Task: estimate the HSE06 on r²SCAN geometries result for the four-layer ABC-stacked (cubic) inclusion on (0001) in SiC (space group P63mc, no. 186) (for the two interfaces together).
Answer: step in an electron's potential energy across the fault (going towards the cation face) -0.510 eV